When an unsupported 8-cation-layer Hf$_{0.5}$Zr$_{0.5}$O$_{2}$ (112) slab cleaved from the tetragonal P42/nmc phase (orientation given in the axes of a 3.6 × 3.6 × 5.2 Å cell, Hf planes alternating with Zr planes, 2 H$_{2}$O per surface, in-plane cell area 37 Å²) is calculated with one-shot HSE06 on r²SCAN+rVV10 orbitals and geometries (remark: not checked against measurements; it may have no barrier to the lower form; sensitive to the arrangement of H; only metastable; the k-mesh can miss a band edge), the depth of the valence band maximum below the higher of the two surface vacuum levels is 7.04 eV, the ionization potential (IP) at the face with the lower vacuum level is 6.58 eV, the EA (higher-vacuum-level surface) is 1.48 eV and the electron affinity of the surface with the lower vacuum level is 1.03 eV.

We ran one-shot HSE06 on r²SCAN+rVV10 orbitals and geometries on an unsupported 6-cation-layer ZrO$_{2}$ (101) slab cleaved from the tetragonal P42/nmc phase (indexed on a 3.6 × 3.6 × 5.2 Å cell, with 2 H2O taken up on each face, doped with 1 Si for Zr per 45 Å² cell, dopants in the outermost cation layer) (remark: not checked against measurements; sensitive to the arrangement of H; the k-mesh can miss a band edge) and found that its vacuum level on the side nearer the dopants minus the valence band edge energy is 7.40 eV, its far-side ionization potential (IP) is 7.31 eV, its χ (dopant-side surface) is 1.87 eV, its electron affinity E$_{ea}$ of the film face away from the dopants is 1.78 eV and its theoretical E$_{gap}$ (counting any surface states) is 5.53 eV.

When a freestanding (100)-oriented cubic fluorite CeO$_{2}$ (Fm-3m) film 6 cation layers thick (1 O per face in a 29 Å² surface unit cell, each replaced with 2 Cl) is calculated with one-shot HSE06 on r²SCAN+rVV10 orbitals and geometries (remark: this method missed its lab check; the k-mesh can miss a band edge), the ionisation potential from the bulk valence band maximum averaged over the two faces is 9.58 eV.

When a freestanding ZrO$_{2}$ membrane with (011) faces and 12 cation layers, derived from the polar oIII polymorph (Pca2_1) (bulk P ∥ c, clean slab) is calculated with one-shot HSE06 on r²SCAN+rVV10 orbitals and geometries (remark: not checked against measurements; it may have no barrier to the lower form; only metastable; the k-mesh can miss a band edge), the ionization potential of the positively poled surface is 4.69 eV, the ionisation energy I of the surface with negative bound charge is 7.01 eV, the electron affinity χ of the positively poled surface is 1.54 eV, the E$_{ea}$ (negatively polarised face) is 3.86 eV and the theoretical E$_{gap}$ (counting any surface states) is 3.15 eV.